- D019 LaAl3, r2SCAN-relaxed structure: r2SCAN + spin-orbit coupling + Boltzmann transport with a constant mean free path (remark: the same calculation in r2SCAN missed its lab check; the mean Hall coefficient's sign depends on the scattering that is assumed; so anisotropic that a polycrystal's value can lie far from the mean) ordinary weak-field Hall coefficient at 295 K (negative if electron-like) (field along a) 2.91 ×10⁻¹⁰ m³/C, ordinary weak-field Hall coefficient at 295 K (negative if electron-like) (field along c) -9.88 ×10⁻¹⁰ m³/C, ordinary weak-field Hall coefficient at 295 K (negative if electron-like) (averaged over directions) -1.35 ×10⁻¹⁰ m³/C
- short-circuited ZrB2/wz-AlN/ZrB2 heterostructure (B-terminated electrodes, all layers (0001)-oriented), idealized single-domain stack with sharp interfaces, film of 8 cation planes, its in-plane lattice imposed on ZrB2 (AlB2 prototype): PBEsol on r2SCAN+rVV10 geometries (remark: the same calculation in HSE06 missed its lab check) electron barrier (interface that the polarization points away from) 1.68 eV, electron barrier (interface that the polarization points toward) 3.00 eV, hole barrier (interface that the polarization points away from) 2.59 eV, hole barrier (interface that the polarization points toward) 1.26 eV
- clean molybdenum (110) surface, reaction Ru(tmm)(CO)3 → C7H5O3Ru* + H* (by C-H scission; Ru(tmm)(CO)3 = tricarbonyl(trimethylenemethane)ruthenium) at a full inhibitor layer of butylphosphonic acid (bound by BuPO3H2 → PC4H10O3* + ½ H2; 5.9 per nm²), A = 1.54 nm² per cell: rev-vdW-DF2//r2SCAN+rVV10 (remark: not checked against measurements; from a constrained structure, not a true saddle) transition-state energy (relative to the separated reactants) 10.16 eV, activation barrier (from the adsorbed state) 10.43 eV, shift of the transition-state energy by the inhibitor (inhibited less uninhibited surface, each at its best site) 14.77 eV
- amorphous HfO2 with 6.7 OH per nm², imidazole adsorbed, 1.19 nm² cell: transition-state theory on HSE06-D3(BJ)//r2SCAN+rVV10 (remark: not checked against measurements; one patch of a glass that a learned potential made) Arrhenius activation energy of molecular desorption (250 °C) 1.45 eV, log10 of the rate constant of molecular desorption in s⁻¹ (150 °C) 0.4, log10 of the rate constant of molecular desorption in s⁻¹ (250 °C) 3.7, log10 of the rate constant of molecular desorption in s⁻¹ (350 °C) 5.9, log10 of the rate constant of molecular desorption in s⁻¹ (450 °C) 7.5
- P21/c ZrO2 with 3.12% of the cations replaced by Sr, charge-balanced by O vacancies at 1.56% site concentration, film constrained in plane to the (001) net of the polar phase, biaxially strained by -3%, own lowest-energy orientation, alloy modeled by one Zr31SrO63 SQS: r2SCAN+rVV10 monoclinic angle 97.3 degrees, volume per cation site 33.81 Å³, mean in-plane stress (positive if tensile) -13.4 GPa
- bare m-ZrO2(-111), reaction Hf(NEtMe)4 → Hf(NEtMe)3* + NEtMe* (dissociative adsorption), A = 1.33 nm² per surface cell: r2SCAN+rVV10 (remark: not checked against measurements) reaction energy (from the separated reactants to the product) -2.92 eV, reaction energy (from the separated reactants to the product, at the best site found) -3.85 eV
- amorphous ternary oxide containing gallium and zinc in a mole ratio of 2 to 1, Zn atom (neighbours O at 1.93, 1.98, 2.04 and 2.09 Å; nearest metal Ga at 2.81 Å; 4.63 Å from the defect) at an O vacancy (charge +1; the missing O was bonded to 2 Ga and 1 Zn; nearest metals Ga at 1.9 Å, Zn at 2.3 Å, Ga at 2.4 Å, Ga at 2.9 Å and Ga at 3.3 Å): LAK on r2SCAN geometries (remark: not checked against measurements; a learned potential made the glass; the isotropic part lacks core polarization; this form is never the stable one in HSE06) isotropic ⁶⁷Zn hyperfine coupling 9.6 MHz, principal ⁶⁷Zn hyperfine value (smallest in size) 9.0 MHz, principal ⁶⁷Zn hyperfine value (middle in size) 9.6 MHz, principal ⁶⁷Zn hyperfine value (largest in size) 10.1 MHz
- hydrogen interstitial close to the amorphous SiO2/amorphous InGaZnO4 interface, host a-SiO2, depth from interface 1: 5.7 Å, bonded neighbors: 1 O at q = +1, 1 Si at q = -1: HISS (remark: one site in one model; a metastable level in HSE06; includes a wider rearrangement of the stack; its depth differs with its charge; the same calculation in HSE06 missed its lab check) transition level above valence band of amorphous InGaZnO4 (0/-1) 2.77 eV
- a Ga dangling bond (backed by three N) with added OH near the interface of SiO2 on the polar faces of GaN, 0.7 Å into the GaN from interface 1, the Ga face, (0001), of GaN against SiO2: DFT (r2SCAN) (remark: one site in one model; the site was built around H, so may be tight; a lower structure may be missing; the defect moves or rebonds away from this site; not checked against measurements) passivation reaction energy (negative if exothermic) exchanging atoms with O2 molecules and H2 molecules (Fermi level at mid-gap of GaN) -3.68 eV, passivation reaction energy (negative if exothermic) from H2O, releasing 1/2 H2 (Fermi level at mid-gap of GaN) -1.20 eV
- orthorhombic Ni2Si [Pnma], freestanding (100) thin film (t = 0.49 nm), 12 atomic layers, symmetric Ni termination, as-cut d12 = 0.63 Å to the subsurface Ni layer, T = 300 K, I ∥ [010]: RPBE on rescaled r2SCAN geometries (remark: not checked against measurements) ballistic conductance per width 5.10 G₀/nm, ballistic conductance per cross-sectional area 0.785 ×10¹⁵ S/m², ratio to the bulk's ballistic conductance per area 1.22, ratio to the bulk's conductivity (at the same constant relaxation time) 0.847
- a-InGaZnO (In:Ga:Zn = 3:1:1), O atom (bonded to 3 In and 1 Ga; 2.81 Å from the defect) at an O vacancy holding one H (charge +1; as H on metal; the missing O was bonded to 2 In and 2 Zn; nearest metals Zn at 1.8 Å, In at 2.2 Å, Zn at 2.6 Å, In at 3.1 Å and Ga at 3.1 Å): LAK on r2SCAN geometries (remark: such values missed their lab check; a learned potential made the glass) quadrupole coupling C_Q of ¹⁷O 1.96 MHz
- gas-phase dissociative ionization e⁻ + PdCp(NH2) → PdCp + NH2⁺ + 2 e⁻: r2SCAN-D4//ωB97X-D3(BJ) (remark: not checked against measurements; a structure keeps a stray imaginary mode) thermochemical threshold energy at 0 K 13.56 eV
- cubic IrAl [Pm-3m], chlorine trapped by the iridium vacancy, Cl with 8 Al and 1 Ir neighbors: DFT (r2SCAN) (remark: the real crystal is probably full of vacancies, unlike this ideal one) shortest Cl-Al distance 2.37 Å, shortest Cl-Ir distance 2.46 Å, distance of Cl from the nearest ideal Ir site (a vacated one) 0.67 Å
- amorphous phase of InGaZnO4 (3 K/ps quench), O atom (bonded to 1 Ga and 3 Zn; 2.73 Å from the defect) at interstitial H (charge -1; as H on metal; nearest metals Ga at 1.7 Å, Zn at 1.8 Å, Ga at 2.5 Å, In at 2.9 Å and In at 3.2 Å): DFT (r2SCAN) (remark: such values missed their lab check; a learned potential made the glass; usually not the lowest form at this charge) quadrupole coupling C_Q of ¹⁷O -3.25 MHz, field-gradient asymmetry η 0.85
- wurtzite GaN [P63mc], point defect Mn(Ga), M_tot = 3 μ_B at q = +1, M_tot = 4 μ_B at q = 0: DD-r2SCAN mass-weighted displacement ΔQ between the charge states (+1/0) 1.30 amu^½ Å, largest displacement of an atom between the charge states (+1/0) 0.13 Å
- wurtzite-structure AlN with 8.33% of its cation sites occupied by In, (0001) film, 0% biaxial strain, one Al44In4N48 SQS, single-domain: DFT (LDA) (remark: not checked against measurements) piezoelectric constant e33 1.55 C/m², piezoelectric constant e31 -0.65 C/m², piezoelectric constant e15 -0.38 C/m², piezoelectric constant e31,f of a clamped film -1.13 C/m²
- hydroxylated anatase TiO2(001), with 4.7 terminal OH per nm², surface O atom (bonded to 2 Ti; 0.9 Å below the surface's top heavy atom; one of 6 alike): r2SCAN+rVV10 (remark: the real surface's full reconstruction is left out) shortest bond length O-Ti 1.80 Å, longest bond length O-Ti 1.82 Å
- bare Ru(0001), C atom (in C10H9Ru; bonded to H, 2 C and Ru, and to Ru of the surface; one of 2 alike) of the adsorbed product of the step RuCp2 → C10H9Ru* + H* (RuCp2 dissociates at a C-H bond of a ring), coverage 0.99 per nm²: r2SCAN ΔSCF on r2SCAN+rVV10 geometries (remark: not checked against measurements; the product may have lower forms) core-level C 1s binding-energy shift (relative to C bonded to H, 2 C and Ru in gaseous RuCp2, after adding the adsorbate-free surface's work function) -0.57 eV, initial-state part of the C 1s shift (relative to C bonded to H, 2 C and Ru in gaseous RuCp2, after adding the adsorbate-free surface's work function) 1.75 eV, final-state (screening) part of the C 1s shift (relative to C bonded to H, 2 C and Ru in gaseous RuCp2, after adding the adsorbate-free surface's work function) -2.32 eV
- shandite-type Rh3Pb2Se2, r2SCAN-relaxed structure: r2SCAN + spin-orbit coupling + Boltzmann transport with a constant mean free path (remark: not checked against measurements) transverse orbital magnetoresistance Δρ/ρ (averaged over three axes, with field times mean free path at 100 T nm) 1.1 %, transverse orbital magnetoresistance Δρ/ρ (averaged over three axes, with field times mean free path at 1000 T nm) 34 %, longitudinal orbital magnetoresistance Δρ/ρ (averaged over three axes, with field times mean free path at 100 T nm) 0.74 %, longitudinal orbital magnetoresistance Δρ/ρ (averaged over three axes, with field times mean free path at 1000 T nm) 24 %
- zinc-blende Si0.5Ge0.5, point defect V(Ge), an ordered alloy, charge -1, spin 1/2, about Cs symmetry, nucleus: Ge with 4 Si at 2.40 to 2.42 Å, 6.26 Å from the atom with the most spin: PBEsol on HSE06 geometries (remark: a lower, rearranged state exists; the state is in doubt; the ground state is unsure) net spin on the atom (in its Voronoi cell) 0.014 electrons
- gas-phase reaction ZnEtCl → ZnEt + Cl: CCSD(T)//PBE0-D3(BJ) bond dissociation enthalpy at 298 K 456.5 kJ/mol
- Sm-doped tetragonal (P42/nmc) Hf0.5Zr0.5O2 with Sm on 6.25% of cation sites and compensating vacancies on 1.56% of O sites, zero stress, one Hf15Zr15Sm2O63 special quasirandom structure (SQS): DFT-PBEsol (remark: the same calculation in r2SCAN+rVV10 missed its lab check; the tetragonal cell is distorted, and is tetragonal only on average) mean static permittivity (at fixed strain) 38.6, lowest principal static permittivity (at fixed strain) 23.7, middle principal static permittivity (at fixed strain) 41.9, highest principal static permittivity (at fixed strain) 50.3
- the aqueous cleavage of the Si-O bond of Si(NH2)(OH)2-OSiH3 (a cluster model of silicon oxynitride) by HF with H3O⁺, 3 further explicit waters, etchant at 1 mol/L, its parts already together, an alternative to the lowest path found, associative path: PBE0-D3(BJ)/SMD//B3LYP-D4 (remark: this method missed its lab check) Gibbs energy barrier at 25 °C (largest rise from the reactants or any minimum reached first) 57.1 kJ/mol
- 2H-AlN, point defect W(Al), net charge +3 e: hybrid DFT (HSE06) on-site force constant of W (softest direction) 45.7 eV/Å², on-site force constant of W (intermediate direction) 55.3 eV/Å², on-site force constant of W (stiffest direction) 55.3 eV/Å²